Simulation summary

[HSE06-D3(BJ)//r2SCAN+rVV10] Si(110), with one H on each top Si atom, etch step F2(g) → F (on a further Si and its neighbour Si) + F (on the site's own Si), with the surface's Si-Si parted (the first reaction of F2 near the Si-Si chain bond of (*Si)(*SiH)SiF2; once the site has reacted with 1 HF), 1.25 nm² cell (remark: its k-points omit Γ, so the gap may be too wide): calculated gap between the highest occupied and lowest unoccupied levels of the thin slab before reaction, including surface states = 2.49 eV, vacuum-referenced highest occupied eigenvalue of the slab prior to the step = -5.75 eV, E_LUMO − E_vac of the slab before reaction = -3.26 eV, calculated thin-slab band gap including surface states with the products adsorbed = 2.34 eV
[HSE06-D3(BJ)//r2SCAN+rVV10] α-cristobalite SiO₂(101) slab with 4.9 single Si–OH groups per square nanometer of surface, reaction Si-O-H* + SiH3(NiPr2) → Si-O-SiH3* + HNiPr2 (next cycle's ligand exchange; following O-H* + SiCl4 → O-SiCl3* + HCl and then O-SiCl3* + H2O → O-SiCl2(OH)* + HCl and then O-SiCl2(OH)* + H2O → O-SiCl(OH)2* + HCl and then O-SiCl(OH)2* + H2O → O-Si(OH)3* + HCl; the grafted Si is bonded to one O of the surface), computational cell spanning 1.63 nm^2 (remark: the saddle covers only part of the step): calculated band gap of the thin slab at the transition state (surface states included) = 6.67 eV